Computed values

rhombohedral Ge2SSe (space group R-3m, rhombohedral) by PET-OMAD-S (machine-learned potential) => Hill shear modulus 35.05 GPa, isotropic Young's modulus in the Voigt–Reuss–Hill (VRH) scheme 89.29 GPa, elastic tensor component C11 110.7 GPa, elastic tensor component C12 33.73 GPa, elastic tensor component C13 53.14 GPa, elastic tensor component C33 91.09 GPa
InBN2 (space group P-4m2) by PET-OMAD-S (machine-learned potential) => Hill shear modulus 118.6 GPa, isotropic Young's modulus in the Voigt–Reuss–Hill (VRH) scheme 300.2 GPa, elastic tensor component C11 394.7 GPa, elastic tensor component C12 71.23 GPa, elastic tensor component C13 146.3 GPa, elastic tensor component C33 416.6 GPa
orthorhombic Al4P2AsSb (space group Pmm2, orthorhombic) by SevenNet-l3i5 (machine-learned potential) => Hill shear modulus 31.81 GPa, isotropic Young's modulus in the Voigt–Reuss–Hill (VRH) scheme 81.94 GPa
Ruddlesden-Popper Sr2TiO4 (space group I4/mmm, tetragonal) by WC => Hill shear modulus 83.57 GPa, isotropic Young's modulus in the Voigt–Reuss–Hill (VRH) scheme 209.1 GPa, elastic tensor component C11 271.2 GPa, elastic tensor component C12 67.32 GPa, elastic tensor component C13 83.02 GPa
tetragonal TiNbCo6 (space group P4/mmm, tetragonal) by SevenNet-l3i5 (machine-learned potential) => Hill shear modulus 58.04 GPa, isotropic Young's modulus in the Voigt–Reuss–Hill (VRH) scheme 157.6 GPa, elastic tensor component C11 233.3 GPa, elastic tensor component C12 159.3 GPa, elastic tensor component C13 161.8 GPa, elastic tensor component C33 228.2 GPa
trigonal MgHgSe2 (space group P3m1, trigonal) by WC => Hill shear modulus 12.07 GPa, isotropic Young's modulus in the Voigt–Reuss–Hill (VRH) scheme 33.42 GPa, elastic tensor component C11 67.01 GPa, elastic tensor component C12 43.81 GPa, elastic tensor component C13 36.22 GPa
Heusler TaRu2Al by PET-MAD-S 1.6 (machine-learned potential) => Hill shear modulus 120.5 GPa, isotropic Young's modulus in the Voigt–Reuss–Hill (VRH) scheme 305.3 GPa, elastic tensor component C11 404.8 GPa, elastic tensor component C12 124.9 GPa, elastic tensor component C44 109.0 GPa, ν_VRH 0.267
Ga2PAs (space group P3m1), on the lattice of In2PAs by PET-OMAD-S (machine-learned potential) => Hill shear modulus 30.14 GPa, isotropic Young's modulus in the Voigt–Reuss–Hill (VRH) scheme 63.23 GPa, elastic tensor component C11 64.46 GPa, elastic tensor component C12 4.69 GPa, elastic tensor component C13 0.15 GPa, elastic tensor component C33 71.45 GPa
NaBH4 (space group P42/nmc) by PBEsol => Hill shear modulus 13.06 GPa, isotropic Young's modulus in the Voigt–Reuss–Hill (VRH) scheme 33.17 GPa, elastic tensor component C11 47.62 GPa, elastic tensor component C12 10.24 GPa, elastic tensor component C13 12.51 GPa
LaMoGe3 (space group P63/mmc) by MACE-MPA-0 (machine-learned potential) => Hill shear modulus 51.28 GPa, isotropic Young's modulus in the Voigt–Reuss–Hill (VRH) scheme 133.6 GPa, elastic tensor component C11 191.7 GPa, elastic tensor component C12 69.70 GPa, elastic tensor component C13 79.88 GPa, elastic tensor component C33 175.1 GPa
BiSmCuO4 (space group I4mm) by MACE-MPA-0 (machine-learned potential) => Hill shear modulus 47.60 GPa, isotropic Young's modulus in the Voigt–Reuss–Hill (VRH) scheme 123.0 GPa, elastic tensor component C11 225.9 GPa, elastic tensor component C12 131.7 GPa, elastic tensor component C13 57.31 GPa, elastic tensor component C33 89.03 GPa
monoclinic In4S5Se (space group C2, monoclinic) by LDA => Hill shear modulus 24.42 GPa, isotropic Young's modulus in the Voigt–Reuss–Hill (VRH) scheme 66.70 GPa, ν_VRH 0.365, polycrystalline longitudinal sound velocity 4.669 km s⁻¹, aggregate shear-wave velocity VS 2.150 km s⁻¹
monoclinic Mn3SSe2 (space group C2/m, monoclinic) by MACE-MPA-0 (machine-learned potential) => Hill shear modulus 30.80 GPa, isotropic Young's modulus in the Voigt–Reuss–Hill (VRH) scheme 78.28 GPa, ν_VRH 0.271, polycrystalline longitudinal sound velocity 4.369 km s⁻¹, aggregate shear-wave velocity VS 2.450 km s⁻¹, θD from the mean sound velocity 303.5 K
cubic HfZn2 (space group Fd-3m, cubic), cell parameters taken from HfCo2 by PET-OMat-S (machine-learned potential) => Hill shear modulus 116.9 GPa, isotropic Young's modulus in the Voigt–Reuss–Hill (VRH) scheme 305.2 GPa, elastic tensor component C11 411.8 GPa, elastic tensor component C12 185.7 GPa, elastic tensor component C44 119.6 GPa, ν_VRH 0.305
antiperovskite Ca3PbO (space group Pm-3m) by PBEsol => Hill shear modulus 48.01 GPa, isotropic Young's modulus in the Voigt–Reuss–Hill (VRH) scheme 112.5 GPa, elastic tensor component C11 112.8 GPa, elastic tensor component C12 29.25 GPa, elastic tensor component C44 52.67 GPa, ν_VRH 0.172
monoclinic Ni2GeSi (space group P21, monoclinic) by MACE-MPA-0 (machine-learned potential) => Hill shear modulus 44.60 GPa, isotropic Young's modulus in the Voigt–Reuss–Hill (VRH) scheme 122.2 GPa, ν_VRH 0.370, polycrystalline longitudinal sound velocity 5.373 km s⁻¹, aggregate shear-wave velocity VS 2.441 km s⁻¹, θD from the mean sound velocity 356.9 K